DFT results

compound, symmetry, case, functional, remark, result
CuPt-ordered In₀.₅Ga₀.₅Sb, -, -, DFT-PBE, -, volume per atom 33.5 Å³/atom
NaSr₂SiI, P4mm, "ε_[001] = -1%, uniaxial", DFT-r2SCAN, -, "strain energy 0.546 meV/atom; σ (uniaxial, tension positive) -0.270 GPa"
ZrTi5N6, C2/m, "+1.5% uniaxial strain along [100], other dimensions held", DFT-PBE, -, "electronic density of states near the Fermi level (within about 0.4 eV) 0.421 states/eV per atom; strain energy 3.335 meV/atom; σ (uniaxial, tension positive) 6.898 GPa"
MnOs₄C₂P, I4/mcm, -, DFT-PBE, -, ΔHf 0.37 eV per atom
YSc₂InN₄, P2/m, "ε_[001] = +0.5%, uniaxial", DFT-PBE, -, me* 0.29 m₀
double perovskite Ba₂CaMoO₆, -, "+3% equibiaxial strain in (001), other strain components zero", HSE06@PBE, -, theoretical Eg (direct) 3.844 eV
NaLaMn₂O₆, P4/mmm, "ε_[110] = -1.6%, uniaxial", MACE-MPA-0 (machine-learned potential), not the ground state, volume per atom 11.4 Å³/atom
Ni₂BiBr, P4̄m2, -, DFT-PBE, -, ΔHf 0.20 eV per atom